We ran r²SCAN+U, Reuss's bound at 300 K on Gd2Cu(SO4)2(TeO3)2 [P-1] and found that its Reuss-averaged bulk modulus at 300 K from r2SCAN with a Hubbard U correction is 48.8 GPa.